[HSE06@PBE] LiIO3 (space group P63), neutral I vacancy, 30-atom cell (remark: doubtful): theoretical widest gap near the Fermi level = 3.136 eV [experiment: undoped LiIO3 (P63): band gap = 4.0 eV (298 K)]
[PBE+D3(BJ)] (010) Ga₃PAsSb surface (space group Cm, No. 8), 6.2 Å thin film: electron affinity = 4.7 eV
[LAK] GaAl₃As₃Bi (space group R3m, No. 160) (remark: doubtful: the gap is so narrow that the bands may be crossed or inverted): theoretical smallest direct gap = 0.039 eV
[revPBE] La₂Zr₂O₇ pyrochlore, Cl(O) (next to 4 La), on 1 of 28 sublattice sites: net spin moment of the cell = 1 μB, largest spin moment on one atom = 0.198 μB
[PBEsol] SnSi₄C₅ (space group R3m, No. 160), Bi(Si) (site 3 of 4), on 1 of 16 sublattice sites: lattice constant a = 3.208 Å, lattice constant c = 39.45 Å, mean distance from the doped site to its 4 nearest neighbours = 2.174 Å, change in volume per atom = 2.877 %
[HSE06@PBE] Zr₃Si₃N₈ (space group R3, No. 146): theoretical widest gap near the Fermi level = 3.823 eV, theoretical gap between filled and empty levels = 3.823 eV
[PBEsol] (101) Zr₂Fe surface (space group I4/mcm, No. 140), 6.3 Å thin film: surface energy = 2.0 J/m²
[r2SCAN] HfZrTi₂O₈ (space group Pmm2, No. 25), In(Ti) (site 1 of 2), on 1 of 4 sublattice sites (remark: doubtful: it includes the strain energy of another functional's geometry): substitution energy = 6.9 eV
[LDA] Ga₃PAs₂ (space group P3m1, No. 156), +0.5% in-plane biaxial strain, (0001)-oriented (pseudocubic {111}): theoretical widest gap near the Fermi level = 0.341 eV, theoretical gap between filled and empty levels = 0.341 eV
[MACE-MPA-0 (machine-learned potential)] Ti₃AlO₆ (space group R3, No. 146): shear modulus (Hill average) = 58.82 GPa, Young's modulus (Hill average) = 161.2 GPa, highest zone-centre vibration of the computed cell = 612.9 cm⁻¹, energy of mixing from Al2O3 and Ti2O3 in the R-3c structure = 58.85 meV/atom, Poisson's ratio (Hill average) = 0.370, longitudinal speed of sound in a polycrystal = 8.098 km/s
[r2SCAN] TiTaNbC₃ (space group P3m1, No. 156), vanadium substitutional on Ta, on 1 of 4 sublattice sites: density of states within about 0.4 eV of the Fermi level = 0.343 states/eV per atom
[WC] LiF (space group I4/mmm, No. 139), neutral v(Li), 32-atom supercell at +0.5% equibiaxial strain parallel to (001), F-rich growth conditions (remark: doubtful: it includes the strain energy of another functional's geometry): defect formation energy = 0.9 eV
[r2SCAN] Hf₃Ti₃N₄O₆ (space group Amm2, No. 38), neutral v(O) (next to 4 Ti), relative to the pure elements, supercell of 48 atoms: defect formation energy = 5.3 eV
[PBE] MgCd₃Zn₂Te₆ (space group P3m1, No. 156), neutral v(Te) (site 6 of 6), relative to the pure elements, supercell of 36 atoms (remark: doubtful: it includes the strain energy of another functional's geometry): defect formation energy = 2.5 eV
[PBEsol] TiCo₂Al (space group P4/mmm, No. 123): density of states within about 0.4 eV of the Fermi level = 0.712 states/eV per atom
[r2SCAN] (11-20) Al₂NP surface (space group R3m, No. 160), 8.6 Å thin film (remark: doubtful: it includes the strain energy of another functional's geometry): surface energy = 0.5 J/m²